Crystal; Space group; Method; Electron MFP at room temperature from r²SCAN [nm]
MgAg2Cd; Fm-3m; phonons alone in r²SCAN, at 300 K; 21.9